Computed values

MgCrB$_4$ in Pbam by PBEsol -> total magnetic moment per atom 0.00 μ_B/atom